First-principles data

[r2SCAN on HSE06 geometries] wurtzite GaN (space group P6_3mc, No. 186), V(N)-V(Ga), charge +1, spin 1/2, about C1 symmetry, nucleus: Ga with 4 N at 1.93 to 1.95 Å, 1.93 Å from the atom with the most spin: CQ(⁶⁹Ga) = 7.54 MHz, ∫(ρ↑ − ρ↓) dV over the atom's Voronoi cell = -0.003 electrons
[r2SCAN on HSE06 geometries] monoclinic Ga2O3, As(O) defect, charge 0, spin 1/2, on the O site with 3 Ga at a mean 1.91 Å, about Cs symmetry, nucleus: Ga with 4 O at 1.84 to 1.87 Å, 3.02 Å from the atom with the most spin, mean of 2 alike (remark: this charge is never the stable one): CQ(⁶⁹Ga) = 18.6 MHz, ∫(ρ↑ − ρ↓) dV over the atom's Voronoi cell = 0.012 electrons
[r2SCAN on HSE06 geometries] InGaZnO4 (space group P2/m, No. 10), F(i)-F(O), Ga and Zn ordered in rows, charge +2, spin 1, on the O site with 2 Ga and 2 Zn at a mean 1.99 Å, about C1 symmetry, nucleus: Ga with 5 O at 1.87 to 2.07 Å, 1.94 Å from the atom with the most spin (remark: the defect's images may have set the spin's place): CQ(⁶⁹Ga) = 16.3 MHz, ∫(ρ↑ − ρ↓) dV over the atom's Voronoi cell = -0.008 electrons